Q: What does LDA give for HP3-SiS₂?
A: The lowest optical phonon frequency at Γ (imaginary shown as negative) is 118.7 cm^-1.

Task: estimate the PET-OMat-S (machine-learned potential) result for MoSi2-type Au₂Al (space group I4/mmm, #139) (-3% [001] uniaxial strain, lateral dimensions fixed).
Answer: lowest optical phonon frequency at Γ (imaginary shown as negative) 91.64 cm^-1

Q: What does GGA-PBE give for tetragonal BaTiO₃ (ε_[001] = -1%, uniaxial)?
A: The lowest optical phonon frequency at Γ (imaginary shown as negative) is -149.7 cm^-1, the average high-frequency dielectric constant is 5.899, the directionally averaged long-wavelength refractive index is 2.429 and the refractive index difference ne − no is -0.211.
When unstrained BaTiO3 (P4mm) is measured, the electronic permittivity is 5.8 (square of refractive index), the refractive index is 2.4 (average) and the size of the birefringence is 0.064 (single crystal, at 600 nm).

Task: estimate the GGA-PBEsol result for a sheet of SnGeTe2 (+2% biaxial strain in its plane).
Answer: lowest optical phonon frequency at Γ (imaginary shown as negative) 45.69 cm^-1

Task: estimate the PET-OMat-S (machine-learned potential) result for AgAl (space group P-6m2, #187).
Answer: lowest optical phonon frequency at Γ (imaginary shown as negative) 137.4 cm^-1

Task: estimate the GGA-PBE result for MgSiAs2 (space group Pna21).
Answer: lowest optical phonon frequency at Γ (imaginary shown as negative) 60.06 cm^-1

Q: What does SevenNet-0 (machine-learned potential) give for AuInMn₃O₈ (space group Cm, #8)?
A: The lowest optical phonon frequency at Γ (imaginary shown as negative) is -44.09 cm^-1.

Q: What does LDA give for PbHgS₂ (space group R-3m, #166)?
A: The lowest optical phonon frequency at Γ (imaginary shown as negative) is 67.11 cm^-1.

Q: What does GGA-PBE give for ZrGeO4 (space group P21/c)?
A: The lowest optical phonon frequency at Γ (imaginary shown as negative) is 29.90 cm^-1, the average high-frequency dielectric constant is 5.050 and the directionally averaged long-wavelength refractive index is 2.247.

Task: estimate the GGA-PBEsol result for Si₅CGe₄ (space group Imm2, #44) ((001) in-plane biaxial strain of +1%).
Answer: lowest optical phonon frequency at Γ (imaginary shown as negative) 63.47 cm^-1

Q: What does PBE+D3(BJ) give for MoSeTe (space group P6₃mc, #186) ((0001) in-plane biaxial strain of +0.5%)?
A: The lowest optical phonon frequency at Γ (imaginary shown as negative) is 30.93 cm^-1.

Q: What does GGA-PBEsol give for InGaAlSb₃ (space group Imm2, #44)?
A: The lowest optical phonon frequency at Γ (imaginary shown as negative) is 41.43 cm^-1.

Q: What does PET-OMat-S (machine-learned potential) give for AuGeN (space group P6₃mc, #186) (remark: doubtful: it relaxed to a cell whose proportions differ from the given one's by over 8%)?
A: The lowest optical phonon frequency at Γ (imaginary shown as negative) is -39.48 cm^-1.

Q: What does GGA-PBEsol give for ordered PbHf₀.₅Ti₀.₅O₃ (space group P2₁/c, #14)?
A: The lowest optical phonon frequency at Γ (imaginary shown as negative) is -192.5 cm^-1.

Q: What does PET-MAD-S 1.6 (machine-learned potential) give for PbZrO₃ (space group P4mm, #99)?
A: The lowest optical phonon frequency at Γ (imaginary shown as negative) is -61.35 cm^-1.

Q: What does PBE+D3(BJ) give for AsSbSe2Te (space group R3m)?
A: The lowest optical phonon frequency at Γ (imaginary shown as negative) is 52.49 cm^-1.